First-principles data

Compound  Space group  System  Functional  Remark  Result
polar orthorhombic (Pca21) ZrO2 with Zn on 3.12% of the cation sites and compensating vacancies on 1.56% of the O sites  -  (001) film at -2% biaxial strain, one quasi-random Zr31ZnO63 cell  DFT-LDA  not checked against measurements  one third of the trace of the static dielectric tensor at fixed strain 24.6; clamped out-of-plane dielectric constant of the film (static) 29.0; ε∞ (mean) 5.46; κ along the long axis a (static, fixed strain) 20.1; κ along b (static, fixed strain) 24.6; polar-axis (c) static dielectric constant, strain-clamped 29.0
the aqueous equilibrium [SnF(H2O)3]⁺ ⇌ [SnF(OH)(H2O)2] + H⁺  -  -  PBE0-D3(BJ)/SMD//B3LYP-D4 with no outer waters and a literature proton hydration energy  the same calculation in ωB97M-V/SMD missed its lab check; the method's mean absolute error on like measurements is 4.1 log units  acid ionization constant (pK_a) at 25 °C 4.1
metallic rhodium (Rh)  Fm-3m, no. 225  in tension along [110], other stresses relaxed  r²SCAN  not checked against measurements  engineering strain at the peak of the tensile stress–strain curve 10 %
gaseous In(acac)  -  name: (acetylacetonato)indium  ωB97M-V without VV10//ωB97X-D3(BJ)  not checked against measurements  static electronic polarizability (αxx + αyy + αzz)/3 17.2 Å³
single ruthenium adatom at a B step with a triangular microfacet on Ru(0001), with Ti in every third edge site  -  -  transition-state theory on RPBE with PBEsol's prefactor  the same calculation in r2SCAN+rVV10 missed its lab check on barriers; the adatom is metastable, as it's lower once it enters or rearranges the surface; functionals disagree on its spin; the added element's arrangement is assumed; the prefactor is assumed, and may be tenfold off  per-path rate constant for interlayer exchange down the step at 25 °C 2.7e+07 s⁻¹; per-path rate constant for interlayer exchange down the step at 100 °C 2.9e+08 s⁻¹; per-path rate constant for interlayer exchange down the step at 250 °C 4.4e+09 s⁻¹; per-path rate constant for interlayer exchange down the step at 400 °C 2e+10 s⁻¹
amorphous In-Ga-Zn oxide (In:Ga:Zn = 2:2:1)  -  O atom (bonded to 3 In at 2.06 to 2.11 Å), defect-free, quenched sample 7  r²SCAN  such values missed their lab check; a learned potential made the glass  NQCC C_Q for ¹⁷O 4.28 MHz; EFG asymmetry parameter η 0.21
α-quartz SiO2(10-10) with 7.6 vicinal silanols per nm²  -  band of the Si-O stretch of OH bonded to Si (mixed with the motion of the slab's own bonds; the lower in wavenumber of 2 such; 5 modes per cell), 1.3 nm² cell  r²SCAN+rVV10  -  mean internuclear distance r of the bonds taking part in the stretch 1.634 angstrom; k∥ (Cartesian, interatomic, along the bond) 25.1 eV/Å²; assigned motion's contribution to the vibrational band 74 %
tantalum(IV) carbide (TaC)  Fm-3m, no. 225  W diffusion by exchange with a vacancy, on Ta's site, paired with a vacancy of Ta  r²SCAN  not checked against measurements  solute–vacancy binding enthalpy at 0 K (positive when the pair is bound) 0.16 eV
Pt(111) with a terrace F coverage of 0.9 nm⁻²  -  etch step *PtF2 + *F → PtF3(g) (the Pt is an adatom, and takes F from the terrace), 1.07 nm² cell  r²SCAN+rVV10  not checked against measurements; its electronic state is in doubt; the open-shell product is less sure  overall activation barrier including product desorption (maximum energy increase from any state to a subsequent one) 3.87 eV
an isolated pair of neutral Sc and Mn atoms  -  lowest electronic state found, relative to the separate atoms  scalar-relativistic MP2  not checked against measurements; less sure, as one determinant describes the pair poorly; far from CCSD(T), as second order isn't enough  pair potential V(r) at r = 1.4 Å -0.234 eV; pair potential V(r) at r = 1.5 Å -1.260 eV; pair potential V(r) at r = 1.6 Å -0.879 eV; pair potential V(r) at r = 1.8 Å -1.166 eV
cation-deficient wurtzite GaN with 6.25% of cation sites vacant to compensate Ti on 18.8% of cation sites  -  stress-free, one quasi-random Ga36Ti9N48 cell, lowest unconstrained path found for polarization reversal in 48 formula units  r²SCAN+rVV10  -  transition-state volume per cation 23.27 Å³; c/a at the transition state 1.612; calculated energy band gap (at the transition state) 1.97 eV
C2H2* on Al/Rh-terminated RhAl(110)  -  -  rev-vdW-DF2  -  vibrational zero-point energy change accompanying adsorption 0.09 eV; net charge of the adsorbed species by Bader analysis -1.12 e; ΔWF on adsorption, 1.01 nm² per adsorbate -0.43 eV; highest harmonic wavenumber of the adsorbate 3011 cm^-1
a-TiO2 with a surface OH coverage of 4.1 per nm²  -  reaction [C2H5O]* + MoO2Cl2 → Cl* + [C2H5O]MoO2Cl at a full inhibitor layer of ethanol (bound by EtOH + OH* → C2H5O* + H2O; 4.1 per nm²), less one molecule per cell,, 1.46 nm² cell  rev-vdW-DF2//r²SCAN+rVV10  not checked against measurements; in the adsorbed product the ligand only bridges to the surface; one patch of a glass that a learned potential made  adsorbed-product state energy with respect to the isolated reactants -1.15 eV
one Ta atom on free-standing monolayer h-BN with a 21.8° tilt boundary of pentagons and heptagons, with N-N bonds  -  -  RPBE on r²SCAN+rVV10 geometries  not checked against measurements  penetration barrier through the sheet from the most stable site 5.37 eV
the reaction Al(CH3CH(CH3)O)(C2H5)2* → Al(CH3CH(CH3)O)(C2H5)* + C2H5* on Al-terminated Al3Ti(110)  -  -  rev-vdW-DF2  this method missed its lab check; no saddle, as the path falls straight to the products; a reactant or product has no intact minimum  energy of the highest point on the proposed path relative to the gas-phase reactant -1.97 eV
bare NiAl(110) following iodine adsorption, 1.1 × 10¹⁴ cm⁻² I added  -  removal of one surface atom as Ni(g), 0.92 nm² cell  r²SCAN+rVV10  not checked against measurements; an upper bound  lowest removal energy found among the sites, with any ligands supplied by the surface 5.59 eV
CH(SiCl)CHCHCHCH ring adsorbed on Co/Si-terminated CoSi(100)  -  -  optB88-vdW//rev-vdW-DF2  the same calculation in rev-vdW-DF2 missed its lab check  formation energy ΔEf with respect to gaseous HCl, SiH4, CH4 and H2 3.15 eV
SiCl2OCH(CH3)2 surface species on C54-TiSi2(131) with Si and Ti in the outermost layer (axis lengths a < b < c)  -  -  RPBE//rev-vdW-DF2  the same calculation in rev-vdW-DF2 missed its lab check; some starts fell apart, so it may be short-lived  formation energy w.r.t. CH4(g), H2O(g), SiH4(g), HCl(g) and H2(g) -0.53 eV
tetragonal PbTiO3  P4mm  In on Pb's site  HSE  -  shortest In–O separation, defect charge +1 2.27 angstrom; In off-site displacement, q = +1 0.20 angstrom
amorphous phase of In-Ga-Zn-O with 1:1:2 cation stoichiometry  -  O vacancy (charge +1; the missing O was bonded to 2 In and 2 Zn; nearest metals In at 2.0 Å, Zn at 2.0 Å, In at 2.5 Å, Zn at 2.6 Å and Zn at 3.5 Å)  r²SCAN  not checked against measurements; a learned potential made the glass; this form is never the stable one in HSE06  rms width of the whole ESR spectrum from In, Ga and H hyperfine coupling 476.6 mT; standard deviation of the full EPR spectrum due to In, Ga and H hyperfine splittings excluding the largest-contributing nucleus 6.8 mT; spin delocalization (participation ratio, fraction of the ~160-atom cell) 0.035
formation of the F⁺ fragment ion from gaseous CH3F⁺ by neutral loss of CH3  -  -  ωB97M-V//ωB97X-D3(BJ)  not checked against measurements  reaction energy for dissociation at 0 K 9.88 eV
displacement of one H2O from aqueous [In(H2O)6]³⁺ by CO3²⁻ to form [In(HCO3)(OH)(H2O)4]⁺  -  ligand, in any protonation state: carbonate  PBE0-D3(BJ)/SMD//B3LYP-D4 with 12 explicit outer waters  the same calculation in ωB97M-V/SMD missed its lab check; the method's mean absolute error on like measurements is 2.2 log units  binding constant expressed as log10 K at 25 °C 12.9
3C-SiC:In (F-43m, [In] = 1.5×10²¹ cm⁻³, 3.12% of Si sites)  -  periodic array of neutral dopants, at the undoped r2SCAN lattice, site symmetry -43m  r²SCAN  not checked against measurements  mean nearest-neighbour distance of indium 2.122 angstrom; In offset from the regular lattice position 0.00 angstrom; spin magnetic moment per dopant atom 0.10 Bohr magnetons; avg. NN bond length of the replaced host atom (undoped) 1.887 angstrom
borosilicate glass with an atomic ratio B:Si = 4:15 (modeled as Si30B8O72)  -  one Ar atom, at one cell's bottleneck, in a ring of 6 Si, 2 B and 8 O atoms, centred 2.02 Å from the nearest atom of the undisturbed glass, closest contact Ar to O 2.57 Å  r²SCAN on r²SCAN+rVV10 geometries  not checked against measurements; the glass is a bond-switching model  bottleneck energy of the easiest permeation path through the glass, relative to the permeant in vacuum 1.49 eV; activation energy for diffusion, from the most stable site to the top of the easiest path through the glass 1.58 eV
amorphous Ga-Zn oxide (Ga:Zn = 1:1)  -  O atom (neighbours Ga at 1.82 Å (which has 3 O), Ga at 1.86 Å (4 O), Zn at 2.00 Å (4 O); 2.88 Å from the defect) at an O vacancy holding one H (charge 0; as H on metal; the missing O was bonded to 1 Ga and 2 Zn; nearest metals Zn at 1.5 Å, Zn at 2.1 Å, Ga at 2.7 Å, Ga at 3.0 Å and Ga at 3.4 Å)  r²SCAN  a learned potential made the glass; this form is never the stable one in HSE06  s-projected atomic spin population (PAW sphere) 0.006 electrons; p-electron spin moment of the atom within its PAW sphere 0.081 electrons
a parallel bilayer of MoS2 in AbA BcB stacking  -  under a vertical pressure of 2 GPa, sites lettered from the bottom, anions in capitals  optB86b-vdW  not checked against measurements  valence band maximum with respect to the top-surface vacuum level -5.559 eV; conduction band edge Ec relative to the vacuum level on the upper side -4.459 eV
Al in place of one Zr atom 4.3 Å below the Si-terminated ZrSi2(021) surface  -  axes c < a < b  r²SCAN+rVV10 on rescaled rev-vdW-DF2 geometries  the same calculation in rev-vdW-DF2 missed its lab check on pure metals; reference state: metastable, as a structure with a displaced host atom lies lower  impurity segregation energy, E(this site) − E(same site type 4.6 Å deep) 0.10 eV
wurtzite-type AlN(0001) capacitor with N-terminated HfN(111) electrodes at zero bias  -  8 cation planes thick, rock-salt HfN strained to fit the film, abrupt single-domain model, at the interface that the polarization points away from  r²SCAN+rVV10  not checked against measurements  interlayer spacing between the last cation layer of the film and the first electrode layer 2.05 angstrom; vertical buckling in the electrode's terminating layer at the interface 0.00 angstrom; electrode Bader charge (half nearest the interface) -1.77 e/nm²; avg. Bader charge, outermost film N -1.66 e; furthest extent of the film's nitrogen beyond its last cation layer towards the electrode 0.54 angstrom
wet chemical oxidation of the Si-Si bond in silicon (cluster model SiF3-Si(SiH3)3) by aqueous HO2⁻  -  3 further explicit waters, etchant at 1 mol/L, multistep oxidation  ωB97M-V/SMD//B3LYP-D4  this method missed its lab check  E_elec(RC) rel. to isolated reactants -37.0 kJ mol⁻¹; electronic energy of the intermediate (IM, adduct) relative to the separated-reactant asymptote -128.1 kJ mol⁻¹; electronic energy of the second transition state relative to the separated reactants (2 Si-O bonds form, Si-Si breaks, O-O breaks and 2 H transfers) -82.7 kJ/mol; E_elec(PC) rel. to isolated reactants -649.1 kJ mol⁻¹
elemental silicon (Si)  -  O in an interstitial position adjacent to a substitutional As atom, charge +1, atom: O with 2 Si at 1.60 to 1.63 Å, part of the defect  HSE06 ΔSCF on r²SCAN geometries  such values missed their lab check; one k-point can split like atoms by about 0.3 eV  O 1s core-level binding energy shift relative to interstitial O in charge state 0 0.51 eV
transition state of the gas-phase reaction MoO2Br2 + B(OH)(OSiH3)2 → MoO2(OB(OSiH3)2)Br + HBr  -  singlet path; second reactant: a molecular model of boron's hydroxyl; surface modeled: silica  ωB97X-D3(BJ)  another of the model's groups binds in the highest saddle, which may lie too low  forming H–Br bond length 1.61 angstrom; BO_Mayer(H–Br) of the forming bond 0.61
the gas-phase protolysis SnCl2 + N2H4 → Sn(NH2NH)Cl + HCl  -  -  collision-limit rate theory on CCSD(T)//ωB97X-D3(BJ)  the same calculation in ωB97M-V missed its lab check on rates; no saddle was found, and the real rate may be far lower  upper limit to log₁₀ k at 100 °C (high-pressure limit, k in cm³ molecule⁻¹ s⁻¹) -19.6; upper limit to log₁₀ k at 200 °C (high-pressure limit, k in cm³ molecule⁻¹ s⁻¹) -17.5; upper limit to log₁₀ k at 300 °C (high-pressure limit, k in cm³ molecule⁻¹ s⁻¹) -16.2; upper limit to log₁₀ k at 400 °C (high-pressure limit, k in cm³ molecule⁻¹ s⁻¹) -15.2